Simulation summary

gallium monoarsenide [F-43m], Zr_Ga at the (110) APB, laterally shifted from the ideal geometry, q = +1, referenced to the corresponding bulk site / HSE06 on r2SCAN geometries (VASP) (remark: not checked against measurements) / site energy (0.9 Å from the fault's middle, beside 1 Ga and 3 As) 0.573 eV / site energy (3.0 Å from the fault's middle, beside 4 As) -0.068 eV
FeB-type titanium monosilicide [Pnma] / PBEsol + Boltzmann transport (remark: the same calculation in r2SCAN missed its lab check) / phonon-limited resistivity at 673 K (along a) 51.3 μΩ cm / phonon-limited resistivity at 673 K (along b) 52.2 μΩ cm / phonon-limited resistivity at 673 K (along c) 49.4 μΩ cm / phonon-limited resistivity at 673 K (averaged over directions) 50.9 μΩ cm
a bilayer of WSSe (Se-W-S from the bottom) on WSSe (S-W-Se from the bottom) in AbA BcB stacking, sites lettered from the bottom, anions in capitals, in an applied vertical field D/ε0, positive upward, atoms held fixed / HSE06 on r2SCAN+rVV10 geometries (remark: not checked against measurements) / calculated band gap at -2 V/nm 1.917 eV / calculated band gap at 0 V/nm 2.027 eV / calculated band gap at 2 V/nm 1.871 eV
gas-phase ion-pair formation e⁻ + InCl(NMe2)2 → InCl(NMe2)⁺ (as loosely held pieces) + NMe2⁻ + e⁻ / B2GP-PLYP-D3(BJ)//ωB97X-D3(BJ) (remark: not checked against measurements) / thermochemical threshold energy at 0 K 7.02 eV
vacuum-separated Hf0.5Zr0.5O2 (001) slab containing 6 cation layers and constructed from the monoclinic structure (space group P21/c), 27 Å² in-plane cell with alternate Hf and Zr layers, 1 O removed and 1 NH substituted at each of the two surfaces / HSE06 on r2SCAN+rVV10 geometries (remark: not checked against measurements; sensitive to the arrangement of H) / magnitude of the difference between its faces' vacuum levels 0.13 eV / change in ionisation energy from the bare film (from the bulk band edge, mean of both faces) -1.00 eV
amorphous Ta2O5 surface bearing 4.7 OH groups per nm², reaction C5H13O3Si* + H* → C5H14O3Si at a full inhibitor layer of trimethoxy(propyl)silane (bound by Si(nPr)(OMe)3 + H* → SiC5H13O2* + CH4O; 1.6 per nm²), 1.27 nm² supercell / optB88-vdW//r2SCAN+rVV10 (remark: r2SCAN+rVV10 missed its lab check on layers' densities and losses; a higher saddle may lie on the way; one patch of a glass that a learned potential made; other bonds change too; the slab has a lower form) / activation barrier 1.41 eV
α-cristobalite SiO2(101) with 4.9 F per nm², etch step (*O)3SiF + HCl(g) → (*O)2SiClF + *OH (HCl breaking the Si-O back bond), 1.63 nm² cell / HSE06-D3(BJ)//r2SCAN+rVV10 (remark: r2SCAN+rVV10 missed its lab check on barriers) / activation barrier (from the adsorbed state) 1.50 eV / transition-state energy (relative to the separated reactants) 1.30 eV / reverse barrier 0.52 eV / overall barrier (largest rise from any state to a later one) 1.50 eV
Zr-doped Pca21 HfO2, 50% of cation sites, with (100)-layered dopants occupying adjacent cation planes in sequence, mechanically free, Hf16Zr16O64 cell, monodomain, long axis as 1, polarization as 3, sign of P taken from the fluorite reference / r2SCAN+rVV10 (remark: not checked against measurements) / elastic constant C44 94 GPa / elastic constant C55 96 GPa / elastic constant C66 135 GPa